First-principles data

r²SCAN+rVV10 shifted to the HSE06 gap predicts that TlIrH2Cl8 (P-1) has a calculated energy difference ΔE (absorption onset minus band gap) of 0.18 eV, an energy at which direct absorption first reaches 10 per micrometre of 2.53 eV, an absorption coefficient at 589 nm from direct transitions of 0.00 per μm and a photovoltaic efficiency limit of a 0.5 μm film from direct optical transitions of 15.9 %.